Simulation summary

Crystal; Symmetry; System; Method; Remark; Result
amorphous HfF4; -; reaction Hf* + 4 F* + SiBr4(g) → Hf vacancy + HfF3Br(g) + SiFBr3(g) at a top Hf atom (originally bonded to 6 F), 1.39 nm² cell; ωB97M-V//r2SCAN+rVV10; "r2SCAN+rVV10 missed its lab check on which materials etch; one site of one small amorphous model"; overall reaction energy per removed atom 2.69 eV
gas-phase ion-pair formation e⁻ + AlMe(NHtBu) → AlMe⁺ + NHtBu⁻ + e⁻; -; -; ωB97M-V//ωB97X-D3(BJ); not checked against measurements; minimum energy thermochemically required for the reaction at 0 K 9.55 eV
BPSG with an atomic ratio B:P:Si = 3:2:14 (modeled as Si28B6P4O75); -; one Ne atom, at the minimum-energy site of one simulation cell, centre 2.86 Å from the closest atom of the guest-free glass, closest contact Ne···O = 2.88 Å; r2SCAN+rVV10; "not checked against measurements; the glass is a bond-switching model"; "E_sol (vs. free gas, < 0 if bound) -0.16 eV; zero-point energy correction to the solution energy 0.01 eV"
beta-molybdenum digermanide; No. 139; -; RPBE + Boltzmann transport with electron-phonon scattering; the same calculation in r2SCAN missed its lab check; "electron-phonon resistivity at 295 K along [100] 59.1 micro-ohm cm; ρ_ph along the c axis at 295 K 23.6 micro-ohm cm; phonon-limited resistivity 3/Tr(σ) at 295 K 39.4 micro-ohm cm; electron mean free path at 295 K, ρλ/ρ_ph 8.80 nm"
non-crystalline In-Ga oxide of metal composition In:Ga = 3:1; -; "O atom (of a hydroxyl; neighbours In at 2.13 Å (which has 6 O), Ga at 2.20 Å (5 O), In at 2.25 Å (5 O); H at 0.972 Å; 0.97 Å from the defect) at interstitial H (charge +1; as a hydroxyl; nearest metals In at 2.8 Å, Ga at 2.9 Å, In at 2.9 Å, In at 3.1 Å and In at 3.1 Å)"; LAK with a full core hole on r2SCAN geometries; "such values missed their lab check; a learned potential made the glass; includes a lasting rearrangement of the glass"; "O K-edge onset energy relative to that of the same atom in the defect-free cell 2.19 eV; O K-edge absorption centroid shift relative to the same atom without the defect 0.83 eV"
NaCl-type AlN with hafnium substituting for 4.17% of the cations and carbon for 4.17% of the anions; -; σ = 0, single SQS configuration, Al46Hf2C2N46; r2SCAN+rVV10; -; "ECN(Al) 6.0; average bond length l_av of Al 2.031 Å; ECN(Hf) 5.9; average bond length l_av of Hf 2.130 Å; ECN(N) 5.9; average bond length l_av of N 2.034 Å"
gas-phase dissociative ionization e⁻ + Ti(NH2)2(NMe2)2 → Ti(NH2)(NMe2)2 + NH2⁺ + 2 e⁻; -; -; PBE0-D3(BJ)//ωB97X-D3(BJ); not checked against measurements; minimum energy thermochemically required for the reaction at 0 K 14.73 eV
amorphous InGaZnO4; -; O atom (bonded to 2 In, 1 Ga and 1 Zn at 1.86 to 2.27 Å), pristine structure from quench run 1; r2SCAN meta-GGA; "such values missed their lab check; a learned potential made the glass"; "oxygen-17 quadrupolar coupling C_Q 1.75 MHz; asymmetry η_Q of the quadrupole coupling tensor 0.81"